With DFT (r2SCAN), we obtain for the (001) surface of AlHfTaO6 in Pbcn a surface energy of 1.40 J/m2. With DFT (r2SCAN), we obtain for a (02-21)-oriented surface of trigonal V-W compound V2W in #164 a surface energy of 3.17 J/m2. With DFT (r2SCAN), we obtain for a (0001)-oriented surface of rhombohedral Li3Ta8Ir8Al3Sn3Ge2 in #160 (remark: may be polar) a surface energy of 2.04 J/m2. Calculations on a (13-1)-oriented surface of monoclinic zirconium zinc nitride (Zr2ZnN) in #12 with DFT (LDA) yield a surface energy of 1.60 J/m2. With DFT (r2SCAN), we obtain for the (01-13) surface of ScHfN2 in P-3m1 a surface energy of 1.86 J/m2. With DFT (r2SCAN), we obtain for the (100) surface of Zr2MnGe2 in P4/mbm a surface energy of 1.55 J/m2. With r2SCAN+rVV10, we obtain for a (017)-oriented surface of orthorhombic nickel manganese thorium nitride (Ni2Mn2Th5N9) in #71 a surface energy of 1.81 J/m2. With DFT-PBEsol, we obtain for the (010) surface of Ag2Cd2AlV3O12 in Cc a surface energy of 0.50 J/m2.